crystal; space group; case; theory; remark; result
zinc-blende BP; F-43m; Na on B's site, with the pure elements as reservoirs; HSE06; not checked against measurements; "defect formation energy at the valence band maximum (q = +2) 6.20 eV; defect formation energy at the valence band maximum (q = +1) 6.25 eV; defect formation energy at the valence band maximum (q = -1) 8.14 eV; defect formation energy at the valence band maximum (q = -2) 9.91 eV"
gaseous TiF(OH); -; name: fluoro(hydroxo)titanium; ωB97M-V//ωB97X-D3(BJ); -; "proportion of Ti 4s character in the vertically ionised molecular orbital 50 %; proportion of Ti 3d character in the vertically ionised molecular orbital 44 %; rms radius of the hole orbital for vertical ionization 1.6 Å"
methylated amorphous SiO2 (a model of SiOCH), with 2.8 Si-CH3 and 1.4 OH per nm², carrying the product of O-H* + Ru(EtCp)2 → O-Ru(EtCp)* + EtCpH; -; H2 adsorbed, 1.45 nm² cell, gas at 10 Pa; transition-state theory on optB88-vdW//r2SCAN+rVV10; "not checked against measurements; one patch of a glass that a learned potential made; the precursor's own reaction is doubtful; the slab may have a lower form"; log10 of the equilibrium site occupancy (fraction of sites) by the intact molecule at 250 °C, neglecting reactions -7.0
amorphous InGaZnO_x (In/Ga/Zn molar ratio 10/1/1); -; "O atom (bonded to 4 In; 3.83 Å from the defect) at interstitial H (charge -1; as a hydroxyl; nearest metals Ga at 2.4 Å, In at 2.8 Å, In at 3.0 Å, In at 3.1 Å and In at 3.1 Å)"; HSE06 on r2SCAN geometries; "such values missed their lab check; a learned potential made the glass; metals trap two of the electrons, and in HSE06 such forms are almost never as stable as charge +1; includes a lasting rearrangement of the glass"; nuclear quadrupole coupling constant C_Q of ¹⁷O 2.39 MHz
bare Ru(0001) surface; -; ordered monolayer of the carboxylic acid C7H6O2 (R-COOH → RCOO* + ½ H2, R = phenyl), 3.97 molecules per nm², 2 per cell; BEEF-vdW on rev-vdW-DF2 geometries; not checked against measurements; "monolayer formation energy per molecule from the uncoated substrate and the vapor (negative values favorable) -1.32 eV; WF of the uncoated surface 5.23 eV"
Ir; Fm-3m; free-standing 0.77 nm thick (100) film, 4 atomic layers, 300 K, current along [001]; PBEsol on rescaled r2SCAN geometries; not checked against measurements; "ballistic conductance per unit width at E − EF = -0.2 eV 20.2 G₀/nm; ballistic conductance per unit width at E − EF = -0.1 eV 22.4 G₀/nm; ballistic conductance per unit width at E − EF = +0.1 eV 21.0 G₀/nm; ballistic conductance per unit width at E − EF = +0.2 eV 18.6 G₀/nm"
the reaction CH2CH* → CH2C* + H* on Co/Si-terminated CoSi(100); -; -; optB88-vdW//rev-vdW-DF2; the same calculation in rev-vdW-DF2 missed its lab check; intrinsic activation energy of the surface step, from the adsorbed reactant 1.27 eV
an isolated pair of neutral I and Tl atoms; -; lowest electronic state found, relative to the separate atoms; scalar-relativistic MP2; "not checked against measurements; lacks spin-orbit coupling, which matters here"; "E_int at R = 1.2 Å 156.1 eV; E_int at R = 1.3 Å 102.3 eV; E_int at R = 1.4 Å 67.62 eV; E_int at R = 1.5 Å 44.84 eV; E_int at R = 1.6 Å 29.58 eV; E_int at R = 1.8 Å 12.01 eV"
Si(100)-(2×1) surface with every surface dimer terminated by one Cl per atom; -; "etch step (*Ge)SiCl3 → *GeCl + SiCl2(g) (SiCl2 leaving; once the site has reacted with 2 Cl2; Ge in place of three of the site's Si neighbours), 1.18 nm² cell"; r2SCAN+rVV10; includes the strain of a crowded layer; product-state length of the new Ge-Cl bond 2.18 Å
the reaction Ir(acac)2* → Ir(acac)* + acac* on Si-terminated IrSi(011) (axes b < a < c); -; acac: acetylacetonate; r2SCAN+rVV10//rev-vdW-DF2; this method puts whole depositions too far uphill; energy change of the surface reaction, each species adsorbed on its own -0.57 eV
a-InGaZnO4 (cooling rate 270 K/ps); -; "Ga atom (bonded to 4 O; 3.91 Å from the defect) at an O vacancy (charge +2; the missing O was bonded to 2 In and 1 Ga; nearest metals Ga at 2.1 Å, In at 2.4 Å, In at 2.8 Å, Ga at 3.5 Å and In at 3.8 Å)"; r²SCAN; "such values missed their lab check; a learned potential made the glass; includes a lasting rearrangement of the glass"; "quadrupole interaction constant C_Q of the ⁷¹Ga nucleus 22.2 MHz; EFG tensor asymmetry 0.66"
Σ3 (111)[1-10] symmetric tilt grain boundary in fluorite NiSi2; -; -; LAK + Landauer transport; the same calculation in r2SCAN missed its lab check on pure metals' clean boundaries; "specific resistance 5.23 fΩ m²; mean electron reflectivity 74.2 %; specific Landauer conductance (per unit area) 0.1420 ×10¹⁵ S/m²"
rutile stannic oxide; -; (N(O)–Sb(Sn)) defect complex, charge 0; r²SCAN; -; "Bader charge of one O atom 2.1 Å from the defect center -1.29 e; q_Bader(O) averaged over 2 atoms 2.3 Å from the defect center -1.29 e; Bader charge of one O atom 2.4 Å from the defect center -1.28 e; Bader charge of one Sn atom 2.5 Å from the defect center 2.50 e; Bader charge of one Sn atom 2.8 Å from the defect center 2.52 e; Bader charge of one O atom 3.0 Å from the defect center -1.27 e"
monoclinic hafnia; P2_1/c; (Al(Hf)–N(O)) defect complex, charge +3, spin 1/2, on the O site with 3 Hf at a mean 2.08 Å, about C1 symmetry, nucleus: Al with 4 O at 1.81 to 1.89 Å and 1 N at 1.92 Å, part of the defect, 1.92 Å from the atom with the most spin; PBEsol on HSE06 geometries; -; "²⁷Al CQ 10.9 MHz; spin-up minus spin-down electron count in the atom's Voronoi cell 0.013 electrons"
amorphous InGaZnO_x (In/Ga/Zn molar ratio 2/1/1); -; "O atom (bonded to 2 In, 1 Ga and 1 Zn; 3.86 Å from the defect) at an O vacancy holding two H (charge 0; as two H on metals; the missing O was bonded to 1 In, 1 Ga and 2 Zn; nearest metals In at 1.9 Å, Ga at 2.0 Å, Zn at 2.1 Å, Zn at 2.2 Å and Zn at 3.6 Å)"; r²SCAN; "not checked against measurements; a learned potential made the glass; with the core hole its sign may differ"; "O 1s binding energy shift in the initial-state approximation, relative to the O mean in the pristine film 0.53 eV; initial-state ΔBE(O 1s) vs. the same atom without the defect -0.01 eV"
Cu at the Σ11 (332)[1-10] symmetric tilt grain boundary in bcc Mo; -; substituting for Mo, 4.3 solute atoms per nm²; r²SCAN; -; "nearest-neighbor Cu-Mo distance (shortest) 2.47 Å; net Bader charge of the Cu solute atom -0.54 e; extra boundary-normal displacement of the grains compared with the clean boundary (positive = expansion) -0.20 Å"